optB86b-vdW run on Al₆N₅As (space group No. 8) finished: average DOS within approximately ±0.4 eV of the Fermi level = 0.028 states/eV per atom
PBEsol run on TiSn3Se8 (space group Cmmm), at 1 GPa (remark: doubtful: the cells may differ in a second way, such as a distortion that only some of them made, so their differences needn't come from the stated change) finished: average DOS within approximately ±0.4 eV of the Fermi level = 0.466 states/eV per atom
PBE run on Ru₂Cu₅Al₅ (space group No. 146), -1% biaxial strain in the (0001) plane finished: average DOS within approximately ±0.4 eV of the Fermi level = 0.436 states/eV per atom, energy difference ΔE with respect to the unstrained lattice = 2.221 meV/atom, average of the two in-plane principal stresses (tension taken as positive) = -2.601 GPa
LDA run on CrMoN₂ (space group No. 164), P-3m1 order with 62% unlike pairs (remark: doubtful: the cells may differ in a second way, such as a distortion that only some of them made, so their differences needn't come from the stated change) finished: average DOS within approximately ±0.4 eV of the Fermi level = 0.602 states/eV per atom, E − E(Cc ordering) = -2.615 meV/atom
PBE run on ZrGe (space group Cmcm) finished: average DOS within approximately ±0.4 eV of the Fermi level = 0.406 states/eV per atom
PBEsol run on ordered Sn₀.₄₃₇₅Ge₀.₁₈₇₅Si₀.₃₇₅ (space group No. 6), +3% biaxial strain in the (010) plane, other dimensions held finished: average DOS within approximately ±0.4 eV of the Fermi level = 0.199 states/eV per atom, energy difference ΔE with respect to the unstrained lattice = 18.79 meV/atom, average of the two in-plane principal stresses (tension taken as positive) = 3.688 GPa
AM05 run on TiCoRu3Si10 (space group R3m), on the lattice of TiCoNi3Si10 finished: average DOS within approximately ±0.4 eV of the Fermi level = 0.451 states/eV per atom
r²SCAN run on ordered Sn₀.₂₅Si₀.₂₅Ge₀.₅ (space group No. 8), Cm order with 44% unlike pairs finished: average DOS within approximately ±0.4 eV of the Fermi level = 0.053 states/eV per atom